Relaxed structures from a DFT study of a regular Si-O bond near the interface of SiO2 on the polar faces of GaN

They can include metastable forms and reference structures, such as a clean host or a free molecule. Learned potentials proposed many of the starting structures, and made any amorphous part.

A reaction's end (Ga79H8N75O73Si33), relaxed in r2SCAN:
268
Lattice="11.4786 0 0 -0.4415 11.4701 0 0.483 -0.349 25.1699" pbc="T T T"
N 2.3 8.862 0.436
N 8.455 7.218 0.508
N 4.589 11.131 0.612
N 9.376 4.197 0.7
N 6.245 4.894 0.745
N 3.218 5.746 0.717
N 0.113 6.494 0.716
N 5.406 8.021 0.693
N 1.885 0.476 0.846
N 1.005 3.482 0.848
N 10.706 9.577 0.825
N 7.716 10.366 0.843
N 10.309 1.201 0.906
N 7.193 1.938 0.899
N 4.106 2.736 0.967
Ga 4.069 9.36 1.22
Ga 8.01 5.447 1.267
Ga 1.876 7.076 1.265
Ga 10.249 7.749 1.254
Ga 7.194 8.56 1.328
Ga 1.026 10.103 1.317
Ga 6.756 0.126 1.392
Ga 3.713 0.898 1.357
Ga 8.973 2.445 1.438
Ga 2.758 4.009 1.437
Ga 11.118 4.753 1.362
Ga 4.993 6.213 1.375
Ga 0.559 1.716 1.5
Ga 5.875 3.199 1.525
Ga 9.45 10.901 1.494
N 1.893 7.057 3.249
N 10.246 7.786 3.244
N 4.087 9.328 3.221
N 6.748 0.13 3.349
N 3.673 0.901 3.335
N 11.142 4.733 3.319
N 8.054 5.506 3.257
N 4.981 6.265 3.315
N 7.185 8.546 3.28
N 1.017 10.081 3.279
N 0.578 1.687 3.42
N 8.947 2.447 3.39
N 5.863 3.2 3.439
N 2.761 3.987 3.37
N 9.413 10.855 3.417
Ga 3.21 5.78 3.949
Ga 0.115 6.532 3.904
Ga 8.502 7.27 3.938
Ga 5.409 8.059 3.923
Ga 2.343 8.826 3.93
Ga 10.738 9.55 3.947
Ga 1.906 0.386 3.967
Ga 10.283 1.179 4.026
Ga 7.186 1.91 4.012
Ga 4.078 2.69 4.004
Ga 0.994 3.484 3.998
Ga 9.37 4.25 3.964
Ga 6.311 5.006 3.982
Ga 7.632 10.324 3.973
Ga 4.539 11.089 3.962
N 1.891 0.385 5.921
N 7.171 1.919 5.948
N 0.994 3.467 5.93
N 9.367 4.249 5.915
N 6.301 5.007 5.929
N 3.225 5.767 5.895
N 0.123 6.526 5.877
N 8.502 7.281 5.901
N 5.422 8.054 5.896
N 2.347 8.833 5.893
N 10.744 9.561 5.901
N 7.632 10.327 5.929
N 4.542 11.094 5.926
N 10.283 1.167 5.972
N 4.074 2.698 5.954
Ga 8.936 2.456 6.54
Ga 11.144 4.736 6.532
Ga 1.903 7.042 6.505
Ga 10.267 7.794 6.537
Ga 9.412 10.822 6.548
Ga 6.752 0.132 6.571
Ga 3.648 0.897 6.558
Ga 0.591 1.676 6.568
Ga 5.855 3.22 6.558
Ga 2.747 3.999 6.558
Ga 8.05 5.513 6.593
Ga 4.98 6.276 6.573
Ga 7.184 8.55 6.572
Ga 4.109 9.314 6.574
Ga 1.012 10.084 6.576
N 1.928 7.045 8.433
N 6.763 0.136 8.528
N 3.641 0.9 8.51
N 0.605 1.667 8.525
N 8.92 2.452 8.468
N 5.843 3.227 8.505
N 2.717 4.01 8.499
N 11.139 4.714 8.476
N 4.987 6.272 8.537
N 10.261 7.796 8.492
N 7.196 8.555 8.538
N 4.126 9.314 8.548
N 9.433 10.809 8.498
N 8.031 5.507 8.558
N 1.015 10.09 8.554
Ga 10.267 1.172 9.019
Ga 0.159 6.52 9.002
Ga 7.163 1.946 9.135
Ga 4.048 2.727 9.066
Ga 9.371 4.218 9.132
Ga 2.334 8.793 9.145
Ga 4.544 11.13 9.129
Ga 1.906 0.395 9.23
Ga 0.975 3.458 9.188
Ga 6.262 4.983 9.241
Ga 3.213 5.772 9.18
Ga 8.51 7.282 9.201
Ga 5.458 8.026 9.209
Ga 10.746 9.541 9.209
Ga 7.672 10.339 9.171
N 10.232 1.181 10.897
N 0.225 6.52 10.867
N 3.985 2.758 10.95
N 7.125 1.953 11.084
N 9.356 4.202 11.071
N 3.226 5.764 11.104
N 2.373 8.796 11.094
N 7.739 10.364 11.119
N 4.534 11.149 11.113
N 0.901 3.428 11.212
N 8.509 7.266 11.18
N 5.484 8.049 11.232
N 10.79 9.484 11.25
N 1.928 0.404 11.289
N 6.215 4.954 11.255
Ga 4.127 9.339 11.487
Ga 11.106 4.84 11.605
Ga 6.799 0.157 11.704
Ga 3.747 1.046 11.743
Ga 0.433 1.572 11.706
Ga 8.921 2.413 11.671
Ga 5.719 3.117 11.727
Ga 10.35 7.592 11.672
Ga 9.537 10.904 11.682
Ga 2.718 3.998 11.796
Ga 8.017 5.445 11.771
Ga 1.893 6.997 11.79
Ga 7.271 8.615 11.891
Ga 1.094 10.031 11.921
Ga 4.913 6.265 11.962
O 10.634 6.037 13.057
O 10.957 0.319 13.19
O 4.883 2.037 13.206
H 2.732 3.939 13.321
H 1.682 6.932 13.299
O 6.647 -0.167 13.446
O 8.937 1.986 13.435
O 8.184 5.298 13.561
O 7.41 8.934 13.685
O 1.469 9.762 13.666
O 4.803 6.374 13.789
Si 9.607 5.574 14.243
Si 9.823 0.923 14.257
Si 7.075 10.352 14.406
Si 4.965 2.419 14.809
O 8.498 11.118 14.757
O 6.065 3.632 14.865
O 3.168 8.077 14.919
Si 2.387 9.494 14.948
O 10.143 4.245 14.965
O 3.546 10.644 14.957
Si 3.937 6.669 15.123
O 3.515 2.906 15.332
O 2.824 5.482 15.324
O 9.628 6.827 15.27
O 10.587 1.674 15.467
O 5.442 1.196 15.74
O 0.986 3.498 15.681
O 6.1 10.23 15.711
Si 10.899 3.2 15.934
Si 2.499 4.017 15.931
O 7.378 5.833 16.029
Si 4.74 11.077 15.975
Si 6.785 4.305 16.156
O 1.531 9.569 16.305
Si 8.525 6.939 16.434
O 4.796 6.777 16.536
O 7.912 3.284 16.695
O 8.186 8.515 16.653
O 10.493 9.878 16.861
O 5.63 4.429 17.294
O 10.358 3.342 17.473
O 2.634 4.098 17.517
Si 0.489 9.597 17.511
Si 9.012 9.646 17.488
O 4.23 10.806 17.484
O 8.091 10.964 17.68
Si 5.279 5.921 17.851
O 9.129 6.462 17.858
Si 8.825 3.191 18.042
O 0.515 8.173 18.305
O 0.912 10.799 18.533
O 6.615 6.415 18.68
O 8.573 1.809 18.821
Si 2.748 4.863 18.917
O 4.072 5.808 18.915
Si 4.863 -0.163 19.012
Si 7.998 0.311 18.992
O 9.361 9.187 19.01
O 6.408 0.28 19.149
O 8.364 4.352 19.085
Si 8.151 5.96 19.054
O 1.46 5.805 19.183
O 3.982 1.181 19.253
Si 0.994 7.3 19.589
O 2.886 3.662 19.969
O 3.991 10.078 20.002
Si 1.183 -0.142 20.065
O 2.278 8.041 20.231
O 1.647 1.392 20.295
Si 3.121 2.102 20.283
O 8.136 11.075 20.34
O 8.62 6.608 20.449
H 6.438 8.321 20.38
Si 9.421 10.101 20.357
O 10.676 11.111 20.467
O 11.244 7.132 20.654
H 6.348 8.839 20.904
Si 2.856 9.378 20.938
O 1.644 10.442 21.066
Si 9.779 7.362 21.295
O 9.489 8.949 21.474
O 3.97 2.189 21.654
O 5.349 0.034 22.337
O 3.247 8.933 22.459
Si 4.835 1.477 22.798
O 9.663 6.756 22.821
O 5.722 8.972 23.432
O 4.919 4.471 23.506
O 11.063 4.594 23.539
O 1.125 7.653 23.506
O 6.051 2.239 23.566
O 9.777 2.233 23.617
O 8.363 4.42 23.631
O 2.326 5.045 23.56
O 1.119 1.192 23.727
O 6.972 6.57 23.652
O 7.789 -0.239 23.802
O 4.276 6.913 23.799
O 8.319 8.643 23.823
Si 2.295 8.706 23.774
Ga 5.598 10.714 23.795
O 9.912 10.656 23.824
O 3.697 1.046 23.943
Ga 0.762 5.904 23.924
Si 8.528 7.057 23.936
O 1.65 10.206 23.872
Si 9.791 3.773 24.044
Ga 6.604 4.006 23.964
Ga 10.854 0.898 24.102
Si 3.776 5.385 24.09
Si 5.733 7.563 24.092
Si 8.445 10.175 24.242
Si 2.313 0.286 24.255
H 7.648 1.555 25.042
H 1.498 3.079 24.994
H 11.134 9.348 24.978
H 4.665 2.408 25.121

A reaction's end (Ga79H8N75O73Si33), relaxed in r2SCAN:
268
Lattice="11.4786 0 0 -0.4415 11.4701 0 0.483 -0.349 25.1699" pbc="T T T"
N 2.296 8.863 0.438
N 8.453 7.215 0.51
N 4.587 11.129 0.61
N 9.374 4.195 0.701
N 6.242 4.893 0.746
N 3.216 5.744 0.718
N 0.111 6.493 0.717
N 5.404 8.021 0.694
N 1.881 0.475 0.848
N 1.002 3.48 0.849
N 10.702 9.575 0.827
N 7.714 10.365 0.843
N 10.306 1.2 0.907
N 7.19 1.937 0.899
N 4.102 2.734 0.967
Ga 4.066 9.36 1.221
Ga 8.007 5.445 1.268
Ga 1.873 7.075 1.266
Ga 10.246 7.747 1.255
Ga 7.192 8.559 1.328
Ga 1.022 10.102 1.32
Ga 6.753 0.125 1.39
Ga 3.71 0.895 1.355
Ga 8.97 2.443 1.438
Ga 2.755 4.008 1.438
Ga 11.115 4.752 1.362
Ga 4.99 6.213 1.375
Ga 0.556 1.715 1.502
Ga 5.873 3.197 1.526
Ga 9.447 10.9 1.495
N 1.891 7.055 3.25
N 10.243 7.784 3.245
N 4.084 9.326 3.221
N 6.745 0.129 3.348
N 3.67 0.899 3.334
N 11.139 4.732 3.32
N 8.051 5.504 3.258
N 4.979 6.264 3.316
N 7.182 8.545 3.281
N 1.014 10.079 3.281
N 0.575 1.686 3.422
N 8.944 2.446 3.39
N 5.86 3.199 3.439
N 2.758 3.986 3.371
N 9.41 10.854 3.419
Ga 3.208 5.779 3.949
Ga 0.112 6.531 3.905
Ga 8.499 7.269 3.938
Ga 5.406 8.058 3.924
Ga 2.341 8.824 3.931
Ga 10.735 9.548 3.948
Ga 1.904 0.385 3.968
Ga 10.281 1.178 4.027
Ga 7.183 1.908 4.012
Ga 4.076 2.688 4.004
Ga 0.992 3.483 3.999
Ga 9.367 4.248 3.965
Ga 6.308 5.005 3.983
Ga 7.628 10.322 3.974
Ga 4.536 11.087 3.962
N 1.889 0.384 5.922
N 7.168 1.917 5.948
N 0.991 3.465 5.93
N 9.365 4.247 5.916
N 6.299 5.005 5.93
N 3.223 5.766 5.896
N 0.121 6.525 5.878
N 8.499 7.279 5.902
N 5.42 8.053 5.897
N 2.344 8.831 5.894
N 10.742 9.559 5.902
N 7.63 10.325 5.929
N 4.54 11.092 5.926
N 10.28 1.166 5.973
N 4.071 2.696 5.954
Ga 8.934 2.454 6.541
Ga 11.142 4.734 6.533
Ga 1.901 7.041 6.505
Ga 10.265 7.793 6.538
Ga 9.409 10.821 6.549
Ga 6.75 0.13 6.572
Ga 3.646 0.895 6.559
Ga 0.589 1.674 6.569
Ga 5.852 3.218 6.558
Ga 2.744 3.997 6.558
Ga 8.048 5.511 6.594
Ga 4.978 6.274 6.573
Ga 7.182 8.549 6.572
Ga 4.106 9.313 6.574
Ga 1.01 10.082 6.577
N 1.926 7.043 8.434
N 6.76 0.134 8.529
N 3.64 0.898 8.511
N 0.603 1.665 8.526
N 8.917 2.45 8.468
N 5.84 3.225 8.506
N 2.715 4.008 8.499
N 11.137 4.712 8.477
N 4.985 6.27 8.538
N 10.259 7.795 8.492
N 7.193 8.553 8.538
N 4.123 9.312 8.549
N 9.43 10.807 8.499
N 8.029 5.506 8.558
N 1.012 10.089 8.555
Ga 10.265 1.17 9.02
Ga 0.156 6.518 9.001
Ga 7.16 1.944 9.135
Ga 4.046 2.725 9.067
Ga 9.369 4.217 9.132
Ga 2.332 8.792 9.146
Ga 4.542 11.128 9.13
Ga 1.904 0.393 9.231
Ga 0.973 3.457 9.188
Ga 6.26 4.981 9.241
Ga 3.21 5.77 9.18
Ga 8.508 7.28 9.201
Ga 5.456 8.024 9.209
Ga 10.743 9.54 9.21
Ga 7.67 10.337 9.172
N 10.23 1.18 10.897
N 0.223 6.518 10.866
N 3.984 2.756 10.951
N 7.123 1.951 11.085
N 9.354 4.201 11.071
N 3.223 5.762 11.103
N 2.371 8.795 11.095
N 7.737 10.362 11.121
N 4.532 11.147 11.114
N 0.899 3.426 11.212
N 8.507 7.265 11.18
N 5.482 8.047 11.231
N 1.926 0.402 11.289
N 6.214 4.951 11.254
N 10.789 9.482 11.251
Ga 4.125 9.337 11.488
Ga 11.104 4.838 11.604
Ga 6.797 0.155 11.706
Ga 3.745 1.044 11.745
Ga 0.431 1.57 11.708
Ga 8.919 2.412 11.671
Ga 5.717 3.115 11.728
Ga 10.348 7.591 11.672
Ga 9.535 10.903 11.683
Ga 2.716 3.996 11.796
Ga 8.015 5.444 11.77
Ga 1.891 6.995 11.789
Ga 7.269 8.613 11.892
Ga 1.093 10.03 11.921
Ga 4.912 6.262 11.958
O 10.633 6.036 13.056
O 10.959 0.321 13.189
O 4.881 2.034 13.207
H 2.73 3.936 13.321
H 1.677 6.929 13.298
O 6.647 -0.166 13.448
O 8.936 1.985 13.435
O 8.182 5.299 13.56
O 7.405 8.932 13.686
O 1.467 9.768 13.668
O 4.805 6.362 13.784
Si 9.605 5.573 14.241
Si 9.824 0.922 14.257
Si 7.075 10.352 14.408
Si 4.965 2.419 14.809
O 8.5 11.114 14.753
O 6.072 3.626 14.859
O 3.177 8.079 14.898
Si 2.391 9.493 14.944
O 10.138 4.243 14.963
O 3.548 10.646 14.959
Si 3.938 6.668 15.114
O 3.518 2.913 15.332
O 2.82 5.487 15.322
O 9.63 6.827 15.268
O 10.585 1.674 15.469
O 5.439 1.197 15.745
O 0.985 3.498 15.671
O 6.103 10.233 15.715
Si 10.898 3.2 15.932
Si 2.496 4.02 15.926
O 7.382 5.832 16.025
Si 4.74 11.077 15.979
Si 6.788 4.304 16.151
O 1.544 9.555 16.307
Si 8.528 6.939 16.433
O 4.796 6.782 16.526
O 7.911 3.284 16.699
O 8.191 8.516 16.651
O 10.505 9.869 16.853
O 5.624 4.431 17.281
O 10.36 3.346 17.471
O 2.621 4.103 17.513
Si 0.498 9.59 17.51
Si 9.024 9.645 17.483
O 4.23 10.801 17.488
O 8.11 10.968 17.675
Si 5.279 5.924 17.838
O 9.132 6.463 17.857
Si 8.828 3.195 18.043
O 0.525 8.169 18.31
O 0.916 10.796 18.529
O 6.616 6.415 18.663
O 8.581 1.812 18.823
Si 2.751 4.862 18.914
O 4.073 5.81 18.903
Si 4.875 -0.176 19.017
Si 8.01 0.311 18.986
O 9.375 9.188 19.006
O 6.419 0.275 19.138
O 8.367 4.356 19.086
Si 8.149 5.965 19.051
O 1.465 5.802 19.197
O 3.99 1.163 19.27
Si 0.997 7.298 19.597
O 2.906 3.658 19.96
O 4.022 10.056 20.007
Si 1.194 -0.141 20.059
O 2.277 8.04 20.247
O 1.646 1.398 20.284
Si 3.126 2.098 20.284
O 8.144 11.07 20.333
O 8.607 6.62 20.447
Si 9.431 10.099 20.354
O 10.691 11.101 20.474
O 11.239 7.129 20.654
H 5.281 7.202 20.859
Si 2.873 9.376 20.943
H 5.561 7.827 21.146
O 1.674 10.457 21.056
Si 9.774 7.361 21.294
O 9.484 8.947 21.473
O 3.961 2.189 21.663
O 5.351 0.037 22.334
O 3.247 8.942 22.472
Si 4.832 1.476 22.803
O 9.657 6.752 22.819
O 5.731 8.969 23.426
O 4.919 4.478 23.502
O 11.06 4.593 23.54
O 1.122 7.651 23.505
O 6.044 2.24 23.572
O 9.775 2.232 23.616
O 8.361 4.418 23.631
O 2.325 5.045 23.56
O 1.117 1.195 23.728
O 6.971 6.567 23.658
O 7.788 -0.24 23.802
O 4.271 6.917 23.807
O 8.323 8.64 23.825
Si 2.288 8.707 23.779
Ga 5.598 10.711 23.789
O 9.911 10.656 23.823
O 3.696 1.036 23.947
Ga 0.76 5.902 23.925
Si 8.527 7.054 23.938
O 1.634 10.204 23.875
Si 9.789 3.771 24.045
Ga 6.601 4.008 23.965
Ga 10.852 0.897 24.102
Si 3.774 5.387 24.09
Si 5.732 7.562 24.092
Si 8.444 10.174 24.242
Si 2.308 0.283 24.257
H 7.645 1.554 25.042
H 1.495 3.077 24.996
H 11.131 9.347 24.98
H 4.664 2.407 25.122

A reaction's end (Ga79H8N75O73Si33), relaxed in r2SCAN:
268
Lattice="11.4786 0 0 -0.4415 11.4701 0 0.483 -0.349 25.1699" pbc="T T T"
N 5.44 7.944 0.51
N 8.578 7.252 0.564
N 2.344 8.792 0.592
N 9.414 4.159 0.667
N 6.315 4.874 0.742
N 3.253 5.708 0.734
N 0.172 6.438 0.741
N 4.625 11.211 0.737
N 1.924 0.41 0.846
N 1.038 3.422 0.847
N 10.767 9.548 0.834
N 10.338 1.135 0.893
N 7.24 1.922 0.901
N 7.711 10.339 0.854
N 4.142 2.721 0.998
Ga 4.104 9.364 1.179
Ga 8.085 5.438 1.263
Ga 5.042 6.199 1.329
Ga 1.915 7.053 1.337
Ga 10.345 7.725 1.304
Ga 7.196 8.519 1.293
Ga 1.093 10.039 1.349
Ga 3.714 0.899 1.442
Ga 9.027 2.412 1.428
Ga 11.155 4.706 1.366
Ga 6.794 0.128 1.461
Ga 0.594 1.648 1.483
Ga 5.92 3.182 1.538
Ga 2.782 3.976 1.456
Ga 9.475 10.839 1.488
N 8.099 5.486 3.25
N 4.144 9.31 3.223
N 11.175 4.703 3.325
N 5.02 6.25 3.284
N 1.928 7.02 3.304
N 10.299 7.763 3.279
N 7.207 8.517 3.257
N 1.051 10.061 3.318
N 6.792 0.121 3.395
N 3.692 0.889 3.394
N 0.606 1.658 3.412
N 8.986 2.425 3.383
N 5.901 3.186 3.448
N 2.792 3.965 3.384
N 9.443 10.82 3.416
Ga 0.153 6.498 3.937
Ga 8.538 7.254 3.932
Ga 5.44 8.039 3.929
Ga 2.392 8.807 3.936
Ga 1.924 0.363 3.999
Ga 10.314 1.149 4.024
Ga 7.229 1.903 4.033
Ga 4.113 2.679 4.029
Ga 1.023 3.452 4.005
Ga 9.407 4.226 3.97
Ga 6.349 4.999 3.975
Ga 3.256 5.757 3.961
Ga 10.778 9.53 3.972
Ga 7.665 10.292 3.981
Ga 4.573 11.065 3.978
N 1.913 0.373 5.948
N 1.02 3.449 5.939
N 9.396 4.234 5.921
N 6.332 4.998 5.926
N 3.262 5.751 5.907
N 0.152 6.506 5.903
N 8.529 7.268 5.9
N 5.453 8.037 5.903
N 2.38 8.819 5.906
N 10.772 9.547 5.923
N 7.661 10.307 5.936
N 4.571 11.081 5.942
N 10.308 1.152 5.974
N 7.202 1.912 5.964
N 4.105 2.69 5.974
Ga 11.171 4.718 6.549
Ga 1.936 7.028 6.515
Ga 10.293 7.778 6.549
Ga 6.782 0.119 6.576
Ga 3.675 0.885 6.568
Ga 0.613 1.663 6.585
Ga 8.968 2.444 6.553
Ga 5.886 3.215 6.569
Ga 2.772 3.987 6.57
Ga 8.079 5.501 6.598
Ga 5.013 6.263 6.585
Ga 7.212 8.533 6.581
Ga 4.139 9.299 6.584
Ga 1.042 10.067 6.591
Ga 9.438 10.809 6.56
N 1.95 7.036 8.445
N 6.786 0.131 8.534
N 3.662 0.895 8.519
N 0.624 1.663 8.542
N 8.945 2.448 8.48
N 5.865 3.226 8.516
N 2.735 4.005 8.511
N 11.159 4.706 8.493
N 5.011 6.265 8.548
N 10.282 7.788 8.503
N 7.218 8.548 8.546
N 9.454 10.805 8.509
N 8.053 5.5 8.566
N 4.15 9.305 8.558
N 1.037 10.082 8.569
Ga 10.287 1.166 9.035
Ga 0.181 6.513 9.017
Ga 7.184 1.942 9.139
Ga 4.068 2.723 9.069
Ga 9.391 4.215 9.15
Ga 4.565 11.124 9.131
Ga 1.926 0.389 9.237
Ga 0.995 3.455 9.205
Ga 3.236 5.766 9.192
Ga 8.532 7.276 9.211
Ga 5.481 8.02 9.22
Ga 2.358 8.785 9.153
Ga 10.764 9.535 9.218
Ga 7.694 10.333 9.179
Ga 6.284 4.981 9.256
N 10.247 1.183 10.913
N 0.241 6.52 10.885
N 3.999 2.759 10.952
N 7.139 1.956 11.086
N 9.369 4.207 11.093
N 3.244 5.766 11.116
N 2.392 8.795 11.101
N 7.755 10.365 11.127
N 4.547 11.151 11.112
N 0.914 3.433 11.231
N 8.524 7.268 11.187
N 5.501 8.05 11.24
N 1.941 0.406 11.299
N 6.226 4.961 11.274
N 10.801 9.485 11.253
Ga 4.146 9.343 11.493
Ga 11.117 4.848 11.63
Ga 6.813 0.159 11.702
Ga 3.763 1.047 11.742
Ga 0.449 1.575 11.716
Ga 8.932 2.414 11.682
Ga 5.733 3.121 11.729
Ga 10.363 7.597 11.686
Ga 9.55 10.904 11.699
Ga 2.736 4 11.804
Ga 8.028 5.453 11.788
Ga 1.911 6.998 11.803
Ga 7.286 8.616 11.897
Ga 1.106 10.029 11.912
Ga 4.922 6.276 11.988
O 10.63 6.067 13.078
O 10.943 0.311 13.214
O 4.902 2.065 13.205
H 2.759 3.945 13.328
H 1.708 6.929 13.313
O 6.63 -0.179 13.436
O 8.923 1.985 13.444
O 8.174 5.342 13.584
O 7.416 8.935 13.691
O 1.445 9.735 13.655
O 4.774 6.45 13.813
Si 9.805 0.923 14.273
Si 9.6 5.602 14.265
Si 7.056 10.349 14.407
Si 4.963 2.449 14.805
O 8.465 11.129 14.775
O 6.035 3.683 14.888
O 3.525 10.667 14.912
O 10.137 4.253 14.95
O 3.111 8.098 15.017
Si 2.352 9.526 14.952
Si 3.908 6.698 15.159
O 3.503 2.907 15.327
O 2.813 5.487 15.322
O 9.618 6.829 15.322
O 10.563 1.685 15.483
O 5.455 1.215 15.71
O 0.974 3.501 15.671
O 6.059 10.224 15.696
Si 10.884 3.214 15.931
Si 2.486 4.02 15.92
Si 4.715 11.102 15.936
O 7.339 5.875 16.062
Si 6.757 4.344 16.185
O 1.467 9.703 16.28
Si 8.492 6.973 16.463
O 4.759 6.779 16.582
O 8.134 8.548 16.645
O 7.899 3.33 16.699
O 10.391 9.982 16.78
O 5.614 4.445 17.338
Si 0.371 9.64 17.436
O 4.174 10.876 17.439
O 10.347 3.383 17.469
O 2.626 4.101 17.507
Si 8.936 9.716 17.451
O 7.982 11.008 17.651
Si 5.237 5.928 17.903
O 9.068 6.528 17.91
Si 8.816 3.233 18.043
O 0.32 8.142 18.084
O 0.765 10.766 18.549
O 8.568 1.844 18.809
O 6.561 6.417 18.765
Si 2.661 4.893 18.895
Si 4.793 -0.067 18.959
Si 7.92 0.375 18.961
O 4.012 5.801 18.952
O 9.326 9.278 18.972
O 6.328 0.418 19.1
O 8.353 4.381 19.098
O 1.363 5.845 19.082
Si 8.116 5.987 19.107
O 3.887 1.264 19.206
Si 0.883 7.363 19.393
O 2.19 8.188 19.832
O 3.95 10.172 19.942
O 2.72 3.703 19.971
Si 1.087 -0.148 20.074
Si 2.993 2.139 20.246
O 1.543 1.395 20.26
Si 9.324 10.156 20.341
O 8.029 11.114 20.306
O 8.616 6.593 20.519
O 10.588 11.142 20.529
O 11.206 7.285 20.555
Si 2.783 9.374 20.759
O 1.593 10.445 21.039
Si 9.772 7.441 21.288
O 9.335 8.994 21.451
O 3.828 2.227 21.631
O 3.19 8.666 22.131
H 5.832 6.492 22.18
O 5.371 0.149 22.333
O 6.142 7.329 22.541
Si 4.724 1.542 22.76
O 9.822 6.94 22.862
O 5.842 2.412 23.55
O 8.374 4.163 23.512
O 11.043 4.62 23.51
O 5.16 4.992 23.524
O 1.144 0.859 23.646
O 9.947 2.148 23.593
O 2.368 4.867 23.598
O 1.252 7.575 23.554
Si 2.598 8.475 23.682
O 7.714 -0.313 23.778
H 7.566 6.186 23.845
O 9.834 10.513 23.824
Ga 0.815 5.852 23.939
O 3.87 7.066 23.869
Si 5.431 7.739 23.931
O 8.018 8.565 23.855
O 4.906 9.223 23.892
O 2.1 10.052 23.852
Ga 5.484 10.918 23.907
O 3.681 1.078 23.959
Si 9.838 3.688 24.002
Ga 6.64 4.005 23.997
Si 8.675 7.08 24
Ga 10.893 0.733 24.095
Si 3.747 5.413 24.138
Si 2.41 0.12 24.247
Si 8.354 10.104 24.254
H 7.707 1.525 25.048
H 1.555 3.051 24.992
H 11.221 9.267 24.982
H 4.691 2.348 25.15
